Ti5Ru3, (110) film, about 9 Å thick, with Ni for the outermost Ru
functional: r2SCAN
computed band gap: 0.00 eV

Sc<sub>2</sub>In<sub>2</sub>AlGa<sub>2</sub>N<sub>7</sub> (Cm)
functional: HSE12s
computed band gap: 3.16 eV